First-principles data

Within a learned potential, quasi-harmonic to first order, on a structure that the potential relaxed and DFT didn't, Li₂MnZr₂Br₁₂ (P3̄1m) is found to have an orientationally averaged coefficient of linear thermal expansion α at 300 K from a machine-learned interatomic potential of 34.0 ppm/K, a Grüneisen parameter γ at 300 K (MLIP) of 1.36, a MLIP-predicted isochoric thermal pressure coefficient at 300 K of 1.93 MPa/K, a linear thermal expansion coefficient along the a axis at 300 K from a machine-learning potential of 38.6 ppm/K, a coefficient of thermal expansion in the b direction at 300 K calculated with a machine learning interatomic potential of 38.6 ppm/K and a linear thermal expansion coefficient αc at 300 K calculated with a machine learning interatomic potential of 24.8 ppm/K.

Within a learned potential, quasi-harmonic to first order, on a structure that the potential relaxed and DFT didn't, LuRhPdGe2 (I-4m2) is found to have an orientationally averaged coefficient of linear thermal expansion α at 300 K from a machine-learned interatomic potential of 12.4 ppm/K, a Grüneisen parameter γ at 300 K (MLIP) of 2.20, a MLIP-predicted isochoric thermal pressure coefficient at 300 K of 5.06 MPa/K, a linear thermal expansion coefficient along the a axis at 300 K from a machine-learning potential of 20.5 ppm/K, a coefficient of thermal expansion in the b direction at 300 K calculated with a machine learning interatomic potential of 20.5 ppm/K and a linear thermal expansion coefficient αc at 300 K calculated with a machine learning interatomic potential of -3.6 ppm/K.